{"formula": "clean (111) surface of copper", "case": "C atom (in C2H6Si; bonded to 3 H and Si; one of 2 alike) of the adsorbed product of the step SiMe3* → SiMe2* + Me* (earlier: SiMe3(NMe2) dissociates at its bond to NMe2), surface coverage 1.14 nm⁻²", "xc": "r2SCAN on r2SCAN+rVV10 geometries", "remark": "the product may have lower forms", "C Bader charge (ground state) [e]": -0.72, "net Bader charge of the core-ionized carbon atom, core-hole charge included [e]": -1.35, "change in adsorbate Bader electron population from the ground state to the core-hole state (overestimates electron transfer)": 0.81}
{"formula": "P21/c monoclinic HfO2 with cation-site Al (12.5%) and anion-site F (6.25%)", "case": "fully relaxed Hf28Al4O60F4 supercell, one special quasi-random structure", "xc": "HSE", "remark": "not checked against measurements", "min(a_pc, b_pc, c_pc) [Å]": 5.082, "b_pc (a_pc ≤ b_pc ≤ c_pc) [Å]": 5.096, "long-axis lattice parameter of the pseudocubic cell [Å]": 5.331}
{"formula": "LaMg2Cu9", "sg": "P63/mmc", "case": "r2SCAN-optimized geometry", "xc": "r2SCAN + Boltzmann transport with a constant mean free path", "remark": "this method missed its lab check; the bands' parts of the mean Hall coefficient nearly cancel, so unequal scattering could change even its sign", "low-field Hall coefficient R_0 for H ∥ a at T = 295 K [×10⁻¹⁰ m³/C]": 3.56, "normal Hall coefficient at 295 K in a weak magnetic field parallel to c (negative for n-type conduction) [×10⁻¹⁰ m³/C]": -3.38, "direction-averaged ordinary low-field Hall coefficient R_H at 295 K (negative for electrons) [×10⁻¹⁰ m³/C]": 1.24}
{"formula": "the gas-phase ligand exchange Al(CH3CH(CH3)O)(CH3)2 + SiH3N(CH3)2 → Al(CH3CH(CH3)O)(N(CH3)2)(CH3) + SiH3CH3", "xc": "ωB97X-D3(BJ)", "entropy of activation at 298 K and 1 bar (singlet pathway, from separated reactants) [J/(mol K)]": -237.3, "zero-point energy correction to the activation enthalpy from separated reactants (singlet pathway) [kJ/mol]": 11.8}
{"formula": "(101) surface of α-cristobalite SiO2 with 4.9 Q³ silanols/nm²", "case": "band of the Hf-O stretch of OH bonded to Hf (the higher in wavenumber of 2 such; one mode per cell) at the reacting site after the step Hf-O-H* + SiCl4 → Hf-O-SiCl3* + HCl (earlier: HfCl4 binds at O-H and loses Cl as HCl, then H2O replaces the grafted group's Cl with OH, releasing HCl (three times)), 1.6 nm² surface cell", "xc": "r2SCAN+rVV10", "remark": "not checked against measurements; the product may have lower forms", "absolute IR intensity A per cell (E-field perpendicular to the surface) [km/mol]": 33}
{"formula": "hydroxylated α-Al2O3(0001), with 15.3 bridging OH per nm²", "case": "reaction O-H* + Zr(NEtMe)4 → O-Zr(NEtMe)3* + HNEtMe (first ligand exchange), 1.37 nm² cell", "xc": "RPBE//r2SCAN+rVV10", "remark": "not checked against measurements; other bonds change too", "reaction energy ΔE, separated reactants → separated products [eV]": 0.21}
{"formula": "polar orthorhombic ZrO2 (space group Pca2_1) with 12.5% of the cations replaced by Nb and 6.25% of the anions replaced by N", "case": "fully relaxed Zr28Nb4O60N4 supercell, one special quasi-random structure", "xc": "GGA-PBEsol", "remark": "not checked against measurements", "bulk modulus (Voigt–Reuss–Hill average) [GPa]": 209, "Hill average of the shear modulus, μ_H [GPa]": 104}
{"formula": "bare tungsten(110)", "case": "reaction C4H9* + H2 → C4H10 + H* at a full inhibitor layer of butanethiol (bound by BuSH → C4H9* + S* + ½ H2; 2.7 per nm²), lateral cell area 1.48 nm², under 10 Pa of gas", "xc": "transition-state theory on r2SCAN+rVV10", "remark": "this method missed its lab check on layers' densities and losses; a higher saddle may lie on the way; the loss may only thin the layer", "log10 of the net rate per site in s⁻¹ at 150 °C, for this reaction in the absence of competing ones": -0.3, "log10 of the net rate per site in s⁻¹ at 250 °C, for this reaction in the absence of competing ones": 2.0, "log10 of the net rate per site in s⁻¹ at 350 °C, for this reaction in the absence of competing ones": 2.4, "log10 of the net rate per site in s⁻¹ at 450 °C, for this reaction in the absence of competing ones": 2.5}
{"formula": "hexagonal gallium mononitride", "case": "aluminum–vacancy defect pair (Al_Ga–V_Ga), charge state 0, total spin 3/2, point group approx. Cs", "xc": "PBEsol on HSE06 geometries", "integrated spin density summed over all Al sites [electrons]": 0.00, "integrated spin density summed over all Ga sites [electrons]": 0.01, "integrated spin density summed over all N sites [electrons]": 2.98}
{"formula": "titanium trialuminide", "sg": "I4/mmm", "case": "N bound to the Al vacancy, energetically most favorable Al site", "xc": "r2SCAN+rVV10 on rescaled r2SCAN geometries", "remark": "not checked against measurements", "log10 of the vacancy concentration per host atom required to trap 50% of the N at 100 °C": -14.9, "log10 of the vacancy concentration per host atom required to trap 50% of the N at 400 °C": -8.6, "log10 of the vacancy concentration per host atom required to trap 50% of the N at 800 °C": -5.7}
{"formula": "H–Si(111) (one Si–H bond per surface Si)", "case": "band of the antisymmetric Hf-Cl stretch of Cl bonded to Hf (2 modes per cell) at the reacting site after the step Si-H* + HfCl4 → Si-HfCl3* + HCl, 1.2 nm² surface cell", "xc": "GGA-PBEsol", "remark": "the product may have lower forms", "bond length averaged over the stretching bonds [Å]": 2.292}
{"formula": "reaction Ru(acac)2(CO)2* → Ru(acac)(CO)2* + acac* on Ru(0001) precovered with 1.3 acac per nm²", "case": "1.59 nm² cell, acac: acetylacetonate", "xc": "rev-vdW-DF2", "remark": "this method missed its lab check on clean surfaces' barriers; the barrier may be too high, as the path starts above the reactants' lowest state; the saddle is mainly another motion than the bond's breaking", "activation energy from the adsorbed reactant [eV]": 1.14}
{"formula": "aqueous cleavage of the Si-N bond of Si(OSi(OH)3)(OH)2-NHSiH3 (a cluster model of nitride with silica on it) by OH⁻", "case": "3 additional explicit H₂O, etchant at 1 mol L⁻¹, associative reaction path", "xc": "PBE0-D3(BJ)/SMD//B3LYP-D4", "remark": "this method missed its lab check; ωB97M-V's Si-N barriers are far below those from measured etch rates", "ΔG‡(25 °C, largest rise from reactants or any earlier minimum) [kJ/mol]": 59.9, "base-10 logarithm of the per-bond Eyring rate in s⁻¹ at 25 °C and an etchant concentration of 1 mol L⁻¹": 2.3}
{"formula": "reaction RhCl2Br(g) + e⁻ → RhClBr⁺(g) + Cl⁻(g) + e⁻", "xc": "CCSD(T)//ωB97X-D3(BJ)", "remark": "not checked against measurements; a ground state's spin is unsure", "thermochemical onset at 0 K [eV]": 8.45}
{"formula": "aqueous cleavage of the B-O bond of B(OH)2-OSi(OH)3 (a cluster model of borosilicate glass) by two HF", "case": "associative mechanism, 3 additional explicit waters, preformed etchant complex at 1 mol/L", "xc": "PBE0-D3(BJ)/SMD//B3LYP-D4", "remark": "this method missed its lab check", "product-complex free energy at 25 °C, referenced to the free reactants [kJ/mol]": -3.6}
{"formula": "rearrangement of Ti(NH)I* into Ti(HI)N* on the N/Ti termination of TiN(100)", "xc": "rev-vdW-DF2", "remark": "this method puts whole depositions too far uphill", "energy change of the surface reaction, each species adsorbed on its own [eV]": 2.72}
{"formula": "Sr2TiO4 in the Ruddlesden-Popper structure", "case": "(001)-oriented film under +0.5% biaxial strain, space group I4/mmm, axes of the ideal Ruddlesden-Popper cell with a ≤ b", "xc": "PBEsol on r2SCAN+rVV10 geometries", "remark": "this method missed its lab check", "ion-clamped dielectric constant in the a direction": 5.12, "ε^∞_bb": 5.12, "high-frequency dielectric constant along c": 4.82}
{"formula": "baddeleyite-type hafnium(IV) oxide", "case": "oxygen–oxygen defect pair (O_i–O_i), charge +1, spin 1/2, about C1 symmetry, nucleus: O with 3 Hf at 2.07 to 2.13 Å and 1 O at 2.20 Å, 2.2 Å from the atom with the most spin", "xc": "DD-PBE0 on HSE06 geometries", "¹⁷O Fermi contact term [MHz]": -31.4, "electron–nuclear dipolar coupling constant T for ¹⁷O (A∥ = A_iso + 2T) [MHz]": -30.7, "electric quadrupole interaction constant eQV_zz/h of O-17 [MHz]": -1.73, "site spin magnetisation (Voronoi-cell integration) [electrons]": 0.180}
{"formula": "InGaZnO4 in the amorphous state", "case": "Ga atom (bonded to 5 O at 1.82 to 2.04 Å), defect-free, melt-quenched sample 5", "xc": "r²SCAN", "remark": "such values missed their lab check; a learned potential made the glass; the sign means little, as η is near 1", "⁷¹Ga quadrupolar coupling constant C_Q [MHz]": -8.8, "electric field gradient asymmetry parameter": 0.99}
{"formula": "diamond-cubic germanium", "sg": "Fd-3m", "case": "carbon at an interstitial site (C_i), total magnetic moment 1 μB for q = +1 and 0 μB for q = 0", "xc": "HISS", "remark": "the spin is unsure; such barriers missed their lab check, and real ones can be far lower", "classical barrier for electron capture at charge state +1 (configuration-coordinate diagram) [eV]": 0.62, "Marcus barrier for electron capture in charge state +1 [eV]": 0.27, "classical barrier for hole capture at charge state 0 (configuration-coordinate diagram) [eV]": 0.22, "Marcus activation energy for hole capture by the defect in charge state 0 [eV]": 0.24}
{"formula": "unsupported (100) nanosheet comprising 8 cationic layers of orthorhombic Pbcn-Hf0.5Zr0.5O2", "case": "clean slab, Hf and Zr on alternating planes, indexed to a 4.9 × 5.7 × 5.2 Å bulk cell", "xc": "r2SCAN+rVV10", "remark": "not checked against measurements", "surface formation energy (mean of both faces) [J/m²]": 2.3, "total energy relative to the bulk m-phase (P21/c) [meV per cation]": 654.2, "parent-crystal ΔE vs. bulk monoclinic (P21/c) [meV per cation]": 131.9, "magnitude of the vacuum potential step across the slab [eV]": 0.00}
{"formula": "AlH(CH3)2* → Al(CH3)2* + H* on Al/Ni-terminated NiAl(110)", "xc": "RPBE//rev-vdW-DF2", "remark": "this method puts whole depositions too far uphill", "energy change of the surface reaction, each species adsorbed on its own [eV]": -0.11}
{"formula": "amorphous oxide with a metal composition of In:Ga:Zn = 2:2:1", "case": "O atom (bonded to 1 In, 1 Ga and 1 Zn at 1.83 to 2.10 Å), defect-free, melt-quenched sample 8", "xc": "HSE06 on r2SCAN geometries", "remark": "such values missed their lab check; a learned potential made the glass", "¹⁷O C_Q [MHz]": 4.39}
{"formula": "an isolated pair of neutral Sr atoms", "case": "lowest electronic state found, head-on collision, by centre-of-mass energy", "xc": "scalar-relativistic LDA", "remark": "not checked against measurements", "closest-approach distance at 1 eV [Å]": 3.053, "closest-approach distance at 3 eV [Å]": 2.363, "closest-approach distance at 10 eV [Å]": 1.886, "closest-approach distance at 30 eV [Å]": 1.541, "closest-approach distance at 100 eV [Å]": 1.192, "closest-approach distance at 300 eV [Å]": 0.901}